Calculated properties

According to r2SCAN, NbGa3 (#139) (under biaxial strain of -1.5% in the (001) plane) has a near-Fermi-level density of states (DOS, window half-width ≈ 0.2 eV) of 0.137 states/eV per atom, a direction-averaged Drude plasma frequency of 2.249 eV, a free-carrier plasma energy in the ab plane of 2.148 eV, a Drude plasma frequency for light polarized along c of 2.438 eV, a direction-averaged ρλ of 50.44 10⁻¹⁶ Ω m² and a basal-plane ρλ of 60.06 10⁻¹⁶ Ω m².